Computed values

PBE+D3(BJ) gives YLaC2I2 (Cm, no. 8) a near-Fermi-level density of states (DOS, window half-width ≈ 0.2 eV) of 0.297 states/eV per atom.

r2SCAN gives a sheet of GeIn2Te4 (-1.5% biaxial strain in its plane) an avg. NN distance rNN of 2.896 Å, a distance between the outermost atomic planes of 10.50 Å, a shortest center-to-vertex distance in the In coordination polyhedron of 2.852 Å and a longest In bond length in the first coordination shell of 3.167 Å.

PBE gives SnReS2Se2 (P3m1) a total magnetic moment per atom of 0.15 Bohr magnetons per atom.

PBE0@PBE gives Zn3BeS4 (P3m1, no. 156) (-2% biaxial strain in the (11-20) plane) a calculated lowest direct bandgap of 4.674 eV.